Calculated properties

r²SCAN gives Zr₂AgH₃(102) surface (No. 129) a work function φ of 4.0 eV. HSE06 gives GaTi₂VO₈ (No. 7) a calculated energy gap of 3.3 eV. r2SCAN+rVV10 gives La₃GaTe₂ (No. 70) a net spin moment of 0.0 Bohr magnetons per atom. r²SCAN predicts that the (150) surface of MgHf2N3 (Immm) has a surface energy of 1.9 J/m². r²SCAN gives Mg₂₂Ti₆O₂₇ (No. 2) an E_f of -2.9 eV/atom. r²SCAN predicts that half-Heusler SmPtSb (remark: 4f moments left out) has a net spin moment of 0.0 Bohr magnetons per atom. r2SCAN+rVV10 gives Y₄As₂Se₃ (No. 164) an E_f of -1.9 eV/atom. r²SCAN gives IrAu₁₅Al₃₂ (No. 229) a volume of 18 A^3/atom. a learned potential, on slabs that it relaxed and DFT didn't predicts that Hf₄Co₂N (No. 227) has an area-weighted surface energy of the Wulff shape (MLIP-relaxed slabs, no DFT relaxation) of 2.61 J/m², a percentage area of the dominant form in the equilibrium habit, from slabs optimised with a machine-learned interatomic potential and not DFT of 24 %, a flatness of the Wulff construction from slabs optimized with a machine-learned interatomic potential and not with DFT of 1, an elongation of the Wulff construction from slabs optimized with a machine learning interatomic potential but not with DFT of 1 and a Wulff particle sphericity Ψ (surface slabs relaxed by a machine-learning force field, not DFT) of 0.99. r²SCAN predicts that LiTiSi (No. 194) has a site magnetic moment (max.) of 0.55 μ_B, a spontaneous magnetization of 0.00 T, an abs((N_↑ − N_↓)/(N_↑ + N_↓)) at EF of 0.00 % and a lowest energy among non-FM spin configurations, referenced to FM of -21 meV per magnetic atom. HSE06 gives LiB4N4 (C2/m) a calculated minimum direct band gap of 4.02 eV. vdW-DF3-opt2 gives Sr6Pb12(OH)4S15I2 (C2/m) a net spin moment of 0.0 Bohr magnetons per atom. PBE0 gives Y₅AlSi₆O₂₁ (No. 5) (remark: without LO-TO splitting) a highest phonon wavenumber at q = 0 (without LO–TO splitting) of 1097 cm⁻¹. r2SCAN+rVV10 gives ZnCN₂ (No. 122) a theoretical density of 3.42 g/cm^3, an energy above the convex hull of competing phases of -122 meV per atom and a cohesive energy of the solid of 4.90 eV/atom. r²SCAN predicts that Sc₂ZrW₂ReOs₂(101̄1) surface (No. 166) has a surface energy of 2.5 J/m². r2SCAN+rVV10 gives Hg11Cd9Te4S16 (P-4) a G of 14 GPa and a Young's modulus of elasticity of 40 GPa. r²SCAN predicts that Ag₃CrF₆(011̄2) surface (No. 167) (remark: on (01−12), next to Ag and F) has a DFT-r2SCAN reaction barrier for H₂ dissociation starting from the free molecule and clean surface of 0.2 eV, a kinetic barrier to dissociation of surface-bound H₂ with the r2SCAN meta-GGA of 0.44 eV, a r2SCAN transition-state energy for H₂ dissociation of 0.20 eV and an E_ads(dissociated H₂, adjacent fragments, r2SCAN) of -0.06 eV. r²SCAN gives He in an interstitial position in SrZr₄N₆ (No. 10) a binding energy (BE) of one additional He atom of -0.24 eV, a ΔV_rel(He_i) of 1.3 Å³ and a change in the cell's net magnetic moment due to a single helium interstitial of 0.00 μ_B. r2SCAN+D4 gives VO(AsO4)·2H2O (Pc) a K0 of 23 GPa. r2SCAN+rVV10 predicts that Cs₂K₂Sr₂Ti₃Ta₂O₁₄F₂(100) surface (No. 42) has an ionization potential (IP) of 2.2 eV. HSE06 predicts that Mg₃WN₄ (No. 217) has an E_f of -0.8 eV/atom. r²SCAN predicts that Sr5GdYAl(BO3)6 (P1) has a net spin moment of 0.0 Bohr magnetons per atom. r2SCAN, of the electrons alone, at long wavelengths gives LaTaO₄ (No. 33) a n_max − n_min of 0.061 and a refractive index of 2.171. r²SCAN gives Ca₅Tc₆O₂₄ (No. 5) a K0 of 65 GPa.